Computed values

Within ωB97X-D3(BJ), gaseous Ru(CO)4(NMe3) (name: tetracarbonyl(trimethylamine)ruthenium) is found to have a largest carbon–ruthenium–nitrogen bond angle of 180 degrees.